CuP3 [I-42d] | HSEsol | theoretical least direct gap: 1.06 eV | density: 3.87 g/cm³ | energy above competing phases: 78 meV/atom
TlGa2(BO3)3 [P-3c1] | r2SCAN+rVV10 | volume: 9.4 Å³/atom